RaCd₂Bi₂ in P3̄m1 by HISS (remark: without LO-TO splitting) → highest zone-center phonon frequency 113 cm⁻¹
Y₂O₂Te in I4/mmm, (110) biaxial strain, ε = -1.6% by PBEsol (remark: without LO-TO splitting) → highest zone-center phonon frequency 541 cm⁻¹
CaCu₂SiS₂Se₂ in Fmm2 by PET-OMAD-S (machine-learned potential) (remark: without LO-TO splitting) → highest zone-center phonon frequency 496 cm⁻¹
Al₄NPAs₂ in P4̄2m by LDA (remark: without LO-TO splitting) → highest zone-center phonon frequency 510 cm⁻¹
Au₂AgZn in Cmmm by PET-OMAD-S (machine-learned potential) (remark: without LO-TO splitting) → highest zone-center phonon frequency 188 cm⁻¹
CdHg₄Se₅ in Imm2 by Stillinger-Weber (force field) (remark: without LO-TO splitting) → highest zone-center phonon frequency 239 cm⁻¹
Ca₄MgAg in P4/mmm by MACE-MPA-0 (machine-learned potential) (remark: without LO-TO splitting) → highest zone-center phonon frequency 179 cm⁻¹
Sc₃PTe₂ in I4/mmm by r2SCAN (remark: without LO-TO splitting) → highest zone-center phonon frequency 406 cm⁻¹
SrPd₂Sn₂ in I4/mmm by PBEsol (remark: without LO-TO splitting) → highest zone-center phonon frequency 188 cm⁻¹
Ag₂WS₄ in I4̄2m, under uniaxial strain of +1% in the [100] direction by r²SCAN+rVV10 (remark: without LO-TO splitting) → highest zone-center phonon frequency 452 cm⁻¹
Cd3Zn2SeTe4 in I-4m2 by PBEsol (remark: without LO-TO splitting) → highest zone-center phonon frequency 191 cm⁻¹
Si2S3 in R-3m, on the lattice of Ge2S3 by rVV10 (remark: without LO-TO splitting) → highest zone-center phonon frequency 399 cm⁻¹
PdNiGe in P4/nmm, (110) biaxial strain, ε = +1.5% by PBEsol (remark: without LO-TO splitting) → highest zone-center phonon frequency 301 cm⁻¹
BaSrPdAg in Amm2, (001) biaxial strain, ε = +2% by HSE06 (remark: without LO-TO splitting) → highest zone-center phonon frequency 120 cm⁻¹
TiTe₃ in P2₁/m, P = 8 GPa by rVV10 (remark: without LO-TO splitting) → highest zone-center phonon frequency 270 cm⁻¹
Sc₆O in P3̄1m, P = 2 GPa by HSE06 (remark: without LO-TO splitting) → highest zone-center phonon frequency 359 cm⁻¹